Q: What does BEEF-vdW give for CaV2O6 in C2/c (remark: doubtful: it includes the strain energy of another functional's geometry)?
A: The formation energy is -2.7 eV atom⁻¹.
Experimentally, CaV2O6 (C2/m) has a formation enthalpy of -2329.3 kJ/mol (single crystal, 298 K).

Q: What does MACE-MPA-0 (machine-learned potential) give for HfZr3Ti2S4Se8 in P1 (remark: doubtful: it includes the strain energy of another functional's geometry)?
A: The formation energy is -1.3 eV atom⁻¹.

Task: estimate the OFR2 result for AgCuPt3W in I4/mmm, #139 (remark: doubtful: it includes the strain energy of another functional's geometry).
Answer: formation energy -0.1 eV atom⁻¹

Task: estimate the HSE06 result for AlCuCoRu in F-43m, #216 (remark: doubtful: it includes the strain energy of another functional's geometry).
Answer: formation energy -0.2 eV atom⁻¹

Task: estimate the GGA-PBEsol result for Nb2VAu2 in I4/mmm.
Answer: formation energy -0.1 eV atom⁻¹

Task: estimate the r²SCAN result for Co7Ta6 μ phase.
Answer: formation energy -0.1 eV atom⁻¹

Q: What does HSE06 give for Sc4CS3 in I4/mmm, #139 (remark: doubtful: it includes the strain energy of another functional's geometry)?
A: The formation energy is -1.8 eV atom⁻¹.

Q: What does GGA-PBEsol give for Sn4S7O in R3m, #160?
A: The formation energy is -0.6 eV atom⁻¹.

Task: estimate the HSE06 result for Zn2Cd3Te3Se2 in Cm, #8.
Answer: formation energy -0.7 eV atom⁻¹

Q: What does GGA-PBEsol give for Ba5AuAg4 in P4/mmm?
A: The formation energy is -0.3 eV atom⁻¹.

Task: estimate the PET-MAD-S 1.6 (machine-learned potential) result for LiF2H in R-3m.
Answer: formation energy -2.5 eV atom⁻¹
Experimentally, it has a formation enthalpy of -938.05 kJ/mol, or -2.4306 eV/atom.

Q: What does AM05 give for Ni3Ag6In2 in C2/m (remark: doubtful: it includes the strain energy of another functional's geometry)?
A: The formation energy is 0.1 eV atom⁻¹.

Q: What does r²SCAN+D4 give for ZnAg2La in R-3m, #166?
A: The formation energy is -0.2 eV atom⁻¹.

Task: estimate the PBEsol+D3(BJ) result for LaN2 in I4/mmm (remark: doubtful: it includes the strain energy of another functional's geometry).
Answer: formation energy -1.1 eV atom⁻¹

Q: What does optB86b-vdW give for Al3Zn2NiY3 in P-62m, #189 (remark: doubtful: it includes the strain energy of another functional's geometry)?
A: The formation energy is -0.6 eV atom⁻¹.

Task: estimate the WC result for Ti3CrCN3 in R3m (remark: doubtful: it includes the strain energy of another functional's geometry).
Answer: formation energy -1.5 eV atom⁻¹

Task: estimate the PET-OMat-S (machine-learned potential) result for Mg4Eu2SiGe3 in Amm2, #38.
Answer: formation energy -0.5 eV atom⁻¹

Q: What does r²SCAN give for Al5Ni2Ti4 in P2/m, #10?
A: The formation energy is -0.4 eV atom⁻¹.

Q: What does HSE06 give for Sc2AgGa in P4/mmm (remark: doubtful: it includes the strain energy of another functional's geometry)?
A: The formation energy is -0.5 eV atom⁻¹.

Task: estimate the GGA-PBEsol result for CaAg4Zn2 in I4/mmm.
Answer: formation energy -0.2 eV atom⁻¹

Task: estimate the r²SCAN result for U2SbN2 in I4/mmm (remark: doubtful: it includes the strain energy of another functional's geometry).
Answer: formation energy -1.5 eV atom⁻¹

Task: estimate the MACE-MPA-0 (machine-learned potential) result for BiLi3O4 in I-43m, #217.
Answer: formation energy -1.6 eV atom⁻¹

Q: What does rVV10 give for PtSn4S8Se2 in Cm, #8?
A: The formation energy is -0.5 eV atom⁻¹.

Task: estimate the GGA-PBEsol result for AuPdPt2Mg4 in R-3m, #166.
Answer: formation energy -0.7 eV atom⁻¹